Calculated properties

- Sc2InS (space group R3m, rhombohedral): MACE-MPA-0 (machine-learned potential) elastic constant C44 45.31 GPa, Poisson's ratio (Hill average) 0.265, longitudinal speed of sound in a polycrystal 5.000 km/s, transverse speed of sound in a polycrystal 2.827 km/s, elastic Debye temperature 338.5 K